Task: estimate the r2SCAN result for Al2TiSi (No. 139) (using the ZrAl2Si cell parameters) (remark: without LO-TO splitting).
Answer: maximum zone-center phonon frequency (no LO-TO splitting) 335 cm⁻¹

Q: What does PBEsol give for Os2N (No. 194) (remark: without LO-TO splitting)?
A: The maximum zone-center phonon frequency (no LO-TO splitting) is 434 cm⁻¹.

Q: What does CHGNet 0.3.0 (machine-learned potential) give for InGaPAs (R3m) (-3% biaxial strain in the (0001) plane) (remark: without LO-TO splitting)?
A: The maximum zone-center phonon frequency (no LO-TO splitting) is 251 cm⁻¹.

Q: What does PBEsol give for Bi2V2ZrSc (No. 107) (remark: without LO-TO splitting)?
A: The maximum zone-center phonon frequency (no LO-TO splitting) is 272 cm⁻¹.

Task: estimate the MACE-MPA-0 (machine-learned potential) result for NbMoSi4C6 (Pmm2) (remark: without LO-TO splitting).
Answer: maximum zone-center phonon frequency (no LO-TO splitting) 804 cm⁻¹

Q: What does PBEsol give for Ga5As2Sb3 (R-3m) (on the lattice of In5As2Sb3) (remark: without LO-TO splitting)?
A: The maximum zone-center phonon frequency (no LO-TO splitting) is 117 cm⁻¹.

Q: What does SevenNet-0 (machine-learned potential) give for AuLuOS (No. 67) (remark: without LO-TO splitting)?
A: The maximum zone-center phonon frequency (no LO-TO splitting) is 498 cm⁻¹.

Q: What does r2SCAN give for ordered MgIn1.5Ga0.5O4 (No. 166) ((11-20) in-plane biaxial strain of -2.4%) (remark: without LO-TO splitting)?
A: The maximum zone-center phonon frequency (no LO-TO splitting) is 655 cm⁻¹.

Q: What does PET-OMat-S (machine-learned potential) give for InSi3C3N (No. 6) (remark: without LO-TO splitting)?
A: The maximum zone-center phonon frequency (no LO-TO splitting) is 827 cm⁻¹.

Task: estimate the SevenNet-0 (machine-learned potential) result for InTiF5 (Imm2) (remark: without LO-TO splitting).
Answer: maximum zone-center phonon frequency (no LO-TO splitting) 505 cm⁻¹

Q: What does SevenNet-l3i5 (machine-learned potential) give for CaRhNiSi2 (I-4m2) (+1.2% uniaxial strain along [110]) (remark: without LO-TO splitting)?
A: The maximum zone-center phonon frequency (no LO-TO splitting) is 347 cm⁻¹.

Q: What does HSE06+D3 give for SrOBr (No. 12) (using the CaOBr cell parameters) (remark: without LO-TO splitting)?
A: The maximum zone-center phonon frequency (no LO-TO splitting) is 963 cm⁻¹.

Q: What does MACE-MPA-0 (machine-learned potential) give for ZnPd2Ti3 (No. 99) (remark: doubtful: it relaxed to a cell whose proportions differ from the given one's by over 8%; without LO-TO splitting)?
A: The maximum zone-center phonon frequency (no LO-TO splitting) is 294 cm⁻¹.

Q: What does r2SCAN give for In5Sr (No. 191) (remark: without LO-TO splitting)?
A: The maximum zone-center phonon frequency (no LO-TO splitting) is 126 cm⁻¹.

Task: estimate the r2SCAN result for CuScSi (No. 194) (remark: without LO-TO splitting).
Answer: maximum zone-center phonon frequency (no LO-TO splitting) 364 cm⁻¹

Q: What does SOGGA give for Sn4PdPt (No. 123) (remark: without LO-TO splitting)?
A: The maximum zone-center phonon frequency (no LO-TO splitting) is 175 cm⁻¹.

Task: estimate the LDA result for SnY2MgO6 (No. 148) (remark: without LO-TO splitting).
Answer: maximum zone-center phonon frequency (no LO-TO splitting) 673 cm⁻¹

Task: estimate the rVV10 result for ScSeF (No. 12) (remark: without LO-TO splitting).
Answer: maximum zone-center phonon frequency (no LO-TO splitting) 376 cm⁻¹

Task: estimate the PET-OMat-S (machine-learned potential) result for LaCoNiP2 (I-4m2) (+2% biaxial strain in the (001) plane, other dimensions held) (remark: without LO-TO splitting).
Answer: maximum zone-center phonon frequency (no LO-TO splitting) 309 cm⁻¹

Task: estimate the PBEsol result for Al4CdAs4S (No. 160) (remark: without LO-TO splitting).
Answer: maximum zone-center phonon frequency (no LO-TO splitting) 446 cm⁻¹

Q: What does PBEsol give for B2 GaCo (remark: without LO-TO splitting)?
A: The maximum zone-center phonon frequency (no LO-TO splitting) is 244 cm⁻¹.

Task: estimate the r2SCAN result for nickel ditelluride (No. 58) (remark: without LO-TO splitting).
Answer: maximum zone-center phonon frequency (no LO-TO splitting) 191 cm⁻¹

Task: estimate the r2SCAN result for CrMo4 (No. 87) (remark: without LO-TO splitting).
Answer: maximum zone-center phonon frequency (no LO-TO splitting) 275 cm⁻¹

Task: estimate the r2SCAN result for LaAuO2 (R-3m) (remark: without LO-TO splitting).
Answer: maximum zone-center phonon frequency (no LO-TO splitting) 638 cm⁻¹

Task: estimate the SevenNet-l3i5 (machine-learned potential) result for Ni2Al3 (No. 65) (remark: without LO-TO splitting).
Answer: maximum zone-center phonon frequency (no LO-TO splitting) 399 cm⁻¹

Q: What does r²SCAN+rVV10 give for WSTe (No. 12) (remark: without LO-TO splitting)?
A: The maximum zone-center phonon frequency (no LO-TO splitting) is 356 cm⁻¹.

Task: estimate the PET-OMat-S (machine-learned potential) result for Ti2Zn (P-62m) (remark: without LO-TO splitting).
Answer: maximum zone-center phonon frequency (no LO-TO splitting) 317 cm⁻¹

Q: What does PBEsol give for PbAg2SrGe (No. 44) (using the SrAg2GaGe cell parameters) (remark: without LO-TO splitting)?
A: The maximum zone-center phonon frequency (no LO-TO splitting) is 272 cm⁻¹.

Q: What does PBEsol give for Pt3Zr5 (No. 115) (remark: without LO-TO splitting)?
A: The maximum zone-center phonon frequency (no LO-TO splitting) is 276 cm⁻¹.

Q: What does r2SCAN give for Y3CuSnS7 (P63) (+1% biaxial strain in the (0001) plane) (remark: without LO-TO splitting)?
A: The maximum zone-center phonon frequency (no LO-TO splitting) is 390 cm⁻¹.

Q: What does PBEsol give for Ga2RuV5 (No. 115) (remark: without LO-TO splitting)?
A: The maximum zone-center phonon frequency (no LO-TO splitting) is 293 cm⁻¹.

Task: estimate the PET-OMAD-S (machine-learned potential) result for PbGe3Si6 (No. 44) (remark: without LO-TO splitting).
Answer: maximum zone-center phonon frequency (no LO-TO splitting) 470 cm⁻¹